First-principles data

| Crystal | Space group | Theory | Result |
|---|---|---|---|
| AgBi2NiZn | R3m | r²SCAN+rVV10 | formation enthalpy 0.07 eV/atom |
| N6Ti3W | P6_3/mcm | r²SCAN | calculated electronic band gap 0.00 eV |